DFT results

According to PBEsol ΔSCF on HSE06+D3(BJ) geometries, an S atom (bonded to 3 Mo at 2.36 to 2.37 Å; 3.2 Å from the defect's centre; 1.4 Å into the monolayer MoS2 from the other interface) at an S vacancy (charge -2; spin moment 2 μB; 1.6 Å into the monolayer MoS2 from the interface) in a stack of single-layer MoS₂ with an amorphous Al₂O₃ overlayer (remark: atoms' shifts narrowly missed their lab check; one small model of the interface; the mean of any spin-split line) has a S 2p binding-energy shift relative to the defect-free monolayer MoS₂ mean line of -0.94 eV.
At the PBEsol ΔSCF on r2SCAN geometries level, interstitial hydrogen next to sulfur on the phosphorus site in zincblende InP (charge 0, atom: S with 4 In at 2.58 to 3.20 Å, part of the defect) (remark: such values missed their lab check, which had only other elements; one k-point can split like atoms by about 0.3 eV) shows a S 2p BE shift referenced to the sulfur-on-phosphorus defect with charge +1 of -0.56 eV.
At the PBEsol ΔSCF on r2SCAN geometries level, sulfur on the carbon site next to boron on the silicon site in 4H-SiC (P6₃mc, hexagonal) (4H polytype, charge +1, on the Si site with 4 C at 1.88 to 1.89 Å and the C site with 4 Si at 1.88 to 1.90 Å, atom: S with 1 B at 2.07 Å and 3 Si at 2.18 to 2.19 Å, part of the defect) (remark: such values missed their lab check, which had only other elements) shows a S 2p BE shift referenced to the sulfur-on-carbon defect with charge +2 of -0.70 eV.
According to r2SCAN ΔSCF, tantalum on the molybdenum site next to fluorine on the sulfur site in 2H-MoS₂ (2H polytype, at the measured lattice, charge 0, atom: S with 2 Mo at 2.41 to 2.42 Å and 1 Ta at 2.43 Å, 2.4 Å from the defect) (remark: such values missed their lab check, which had only other elements) has a S 2p XPS chemical shift relative to the defect-free host of -0.19 eV, an initial-state S 2p binding-energy shift with respect to the pristine crystal of -0.28 eV and a final-state term of the S 2p CLS (referenced to the defect-free bulk) of 0.09 eV.